DFT results

According to r2SCAN, InPt7Si2 (I4/mmm, #139) has a real relative permittivity (n² − k²) at 633 nm of -4.1 and an ε″(633 nm) of 25.

According to r2SCAN, Bi2Pd6P (Fm-3m, #225) has a real relative permittivity (n² − k²) at 633 nm of -3.0 and an ε″(633 nm) of 24.

According to r2SCAN, PdCu2Se4 (Imma, #74) has a real relative permittivity (n² − k²) at 633 nm of -4.6 and an ε″(633 nm) of 16.

According to r2SCAN, CuPd3Mg4 (R-3m, #166) has a real relative permittivity (n² − k²) at 633 nm of -10 and an ε″(633 nm) of 4.8.

At the r2SCAN level, NiMgP (P-62m, #189) shows a real relative permittivity (n² − k²) at 633 nm of 7.7 and an ε″(633 nm) of 8.7.

According to r2SCAN, AlZrPt2 (P6_3/mmc, #194) has a real relative permittivity (n² − k²) at 633 nm of 8.7 and an ε″(633 nm) of 11.

According to r2SCAN, Cr3Al (Pm-3n) has a real relative permittivity (n² − k²) at 633 nm of 11 and an ε″(633 nm) of 19.

According to r2SCAN, AgAu5Al4 (Immm) has a real relative permittivity (n² − k²) at 633 nm of -12 and an ε″(633 nm) of 24.

According to r2SCAN, AgCu7 (P4/mmm, #123) has a real relative permittivity (n² − k²) at 633 nm of -11 and an ε″(633 nm) of 7.7.

At the r2SCAN level, ordered ZnGa0.25Al1.75 (P-3m1, #164) shows a real relative permittivity (n² − k²) at 633 nm of -45 and an ε″(633 nm) of 31.

At the r2SCAN level, RhRu5Y6 (Immm, #71) shows a real relative permittivity (n² − k²) at 633 nm of -2.3 and an ε″(633 nm) of 11.

According to r2SCAN, AgPd8 (I4/mmm, #139) has a real relative permittivity (n² − k²) at 633 nm of -14 and an ε″(633 nm) of 19.

According to r2SCAN, Zn2Pd3Zr2 (C2/m, #12) has a real relative permittivity (n² − k²) at 633 nm of -0.57 and an ε″(633 nm) of 15.

According to r2SCAN, Ag5Cu2 (I4/mmm, #139) has a real relative permittivity (n² − k²) at 633 nm of -15 and an ε″(633 nm) of 1.8.

At the r2SCAN level, InZn11 (I4_1/amd, #141) shows a real relative permittivity (n² − k²) at 633 nm of -42 and an ε″(633 nm) of 38.

According to r2SCAN, SnNiCeH (Pnma, #62) has a real relative permittivity (n² − k²) at 633 nm of 3.1 and an ε″(633 nm) of 17.